Calculated properties

CaHgO$_{2}$ (space group R-3m, no. 166) was studied in r2SCANh (remark: without LO-TO splitting), where its highest-frequency Γ mode without LO–TO splitting equals 681 cm⁻¹.
Within r²SCAN, NaCa$_{2}$Mg$_{2}$V$_{3}$O$_{12}$ (space group I4$_{1}$/acd, no. 142) is found to have a r2SCAN phonon thermal conductivity in the a direction at 300 K from Boltzmann transport theory of 3.36 W/m·K, a b-axis κ$_{l}$ at T = 300 K obtained by solving the BTE with the r²SCAN functional of 3.36 W/m·K, a lattice contribution to the c-axis thermal conductivity at 300 K from Boltzmann transport theory at the r2SCAN level of 3.25 W/m·K, a phonon mean-free-path at a normalised accumulated thermal conductivity of 0.5 at 300 K (Peierls–Boltzmann equation, r²SCAN) of 25.1 nm, a r2SCAN-BTE orientationally averaged lattice thermal conductivity at 300 K in the isotopically pure limit of 3.33 W/m·K and a four-phonon scattering fraction for heat-carrying modes at 300 K from the Boltzmann transport equation with r2SCAN of 6.3 %.
CuRhO$_{2}$ (space group R-3m, no. 166) (temperature: 300) was studied in Boltzmann equation in PET-MAD, on a structure that the potential relaxed and DFT didn't, where its off-diagonal share of the lattice thermal conductivity at 300 K in an MLIP-based BTE calculation equals 0.00 %, its fractional four-phonon scattering rate Γ$_{4}$/Γ$_{tot}$ of heat-carrying phonons at 300 K from the Boltzmann transport equation (BTE) using an ML interatomic potential equals 24.0 %, its phonon MFP at 50% of cumulative κ$_{L}$ at 300 K from the Boltzmann transport equation with an MLIP equals 52.4 nm, its κ$_{ph}$(300 K) along a from Boltzmann transport with a machine-learned force field equals 45.16 W/m·K, its κ$_{L}$ along b at 300 K (BTE, MLIP) equals 45.16 W/m·K and its lattice thermal conductivity along [001] at 300 K obtained by solving the BTE with MLIP force constants equals 47.41 W/m·K.
Within r2SCAN+rVV10, ZnAl6Si2 (space group C2/m) is found to have a calculated band-gap energy of 0.00 eV.
AgCu$_{2}$TaSe$_{4}$ (space group P-42m, no. 111) (temperature: 300) was studied in Boltzmann equation in PET-MAD, on a structure that the potential relaxed and DFT didn't, where its off-diagonal share of the lattice thermal conductivity at 300 K in an MLIP-based BTE calculation equals 4.71 %, its fractional four-phonon scattering rate Γ$_{4}$/Γ$_{tot}$ of heat-carrying phonons at 300 K from the Boltzmann transport equation (BTE) using an ML interatomic potential equals 34.9 %, its phonon MFP at 50% of cumulative κ$_{L}$ at 300 K from the Boltzmann transport equation with an MLIP equals 42.4 nm, its κ$_{ph}$(300 K) along a from Boltzmann transport with a machine-learned force field equals 1.58 W/m·K, its κ$_{L}$ along b at 300 K (BTE, MLIP) equals 1.58 W/m·K and its lattice thermal conductivity along [001] at 300 K obtained by solving the BTE with MLIP force constants equals 1.19 W/m·K.
InMoN$_{2}$ (space group P3m1, no. 156) was studied in GGA-PBEsol, where its total magnetic moment per atom equals 0.00 μB per atom.
The (210) surface of BeSiP2 (space group Pna21) was studied in r²SCAN, where its E$_{surf}$ equals 1.13 J m⁻².
SrGa$_{2}$P$_{2}$ (space group P2/m, no. 10) (temperature: 900, bands: hse06, carriers: holes, doping: 19) was studied in strained cells' stresses (r2SCAN), where its longitudinal elastic constant c$_{l}$ (input to AMSET) equals 128 GPa.
Cs$_{6}$TlGaSb$_{4}$ (space group P-1, no. 2) was studied in Boltzmann equation in r2SCAN, where its off-diagonal fraction κ$_{OD}$/κ$_{L}$ at 300 K (BTE, r2SCAN) equals 48.00 %, its lattice thermal conductivity anisotropy ratio κ$_{max}$/κ$_{min}$ at 300 K (BTE, r2SCAN) equals 1.56, its lattice thermal conductivity along the least conductive direction at 300 K (BTE, r2SCAN) equals 0.14 W/m·K, its r2SCAN Boltzmann-equation mean phonon linewidth relative to frequency at 300 K equals 7.80 % and its lattice thermal conductivity (κ$_{xx}$ + κ$_{yy}$ + κ$_{zz}$)/3 at 300 K in r2SCAN equals 0.18 W/m·K.
Tm$_{2}$ZnO$_{2}$Cl$_{4}$ (space group P-3m1, no. 164) was studied in HSE (remark: 4f levels left out), where its calculated band-gap energy equals 5.89 eV.
Within Boltzmann equation in r2SCAN, chalcopyrite CuFeSe$_{2}$ is found to have an off-diagonal fraction κ$_{OD}$/κ$_{L}$ at 300 K (BTE, r2SCAN) of 1.00 % and an average frequency-normalised phonon broadening at 300 K at the r2SCAN level of 1.9 %.
Within r²SCAN, L10 FePd(100) surface is found to have an E$_{surf}$ of 1.94 J m⁻².